Q: What does r2SCAN+rVV10 give for the reaction P-O + HF → P-F + H-O of one molecule with one P-O bond in phosphosilicate glass with one P to eight Si (modelled as Si32P4O74) (at one 1.58 Å bond picked for a low transition state, with the attacked P bonded to 4 O, and the leaving O to 1 P and 1 Si at an angle of 137° to the bond, before the molecule comes) (remark: the glass is a bond-switching model)?
A: The QTAIM charge of the attacked P center is 3.76 e and the atoms-in-molecules (AIM) net charge of the leaving oxygen is -1.59 e.

Task: estimate the r2SCAN+rVV10 result for the reaction P=O + H2O → P(OH)-OH of one molecule with one P=O bond in BPSG dielectric containing three boron and two phosphorus atoms per 14 silicon atoms (represented by Si₂₈B₆P₄O₇₅) (at one 1.46 Å bond picked for a low transition state, with the attacked P bonded to 4 O, and the double bond's O to 1 P, at the transition state) (remark: the glass is a bond-switching model; other bonds change too; a higher saddle may lie on the way).
Answer: QTAIM charge of the attacked P center 3.78 e, Bader charge of the double-bond O -1.45 e, Bader charge of the oxygen from the molecule -1.40 e and net Bader charge on the transferring H 0.67 e